Simulation summary

Ga vacancy near the SiO2 interface on both polar faces of GaN, GaN (0001) Ga-face against SiO2, interface 1, 6.0 Å into GaN, site bonded to 4 N
functional: HSE06
remark: one site in one model; not converged with the cell's size; an unsure charge correction; this method missed its lab check
trap energy E_T − E_V for the -2/-3 transition, with respect to the a-SiO2 valence band: 3.19 eV
E_CBM(a-SiO2) − ε(-2/-3): 4.28 eV